Within DFT (r2SCAN), tetragonal ScFr2F5 [No. 123] is found to have a conduction-band density-of-states effective mass of 0.55 m_e, an effective DOS Nc (T = 300 K) of 1e+19 per cm³, an energy separation between the two lowest conduction bands of 0.36 eV, an effective mass of holes of 6.7 m_e, a mh* (DOS) of 5.1 m_e and a valence band effective density of states Nv at room temperature of 2.9e+20 per cm³.

Within hybrid DFT (HSE06), K2HAsO4·6H2O [Cc] is found to have a calculated smallest direct gap of 6.35 eV and a calculated Eg^SOC of 6.29 eV.

Within DFT (r2SCAN), Sr5Ni4Zn [C2/m] is found to have a principal EFG component Vzz at the Zn site of 6.89 ×10²¹ V/m², a (Vxx − Vyy)/Vzz at the Zn site of 0.60, a magnitude of CQ(Zn) of 20.3 MHz and a max. NQR freq. (Zn) of 5.75 MHz.

Within DFT (r2SCAN), rhombohedral Al3AgK2F12 [No. 166] is found to have a r2SCAN band gap without spin-orbit coupling of 4.20 eV.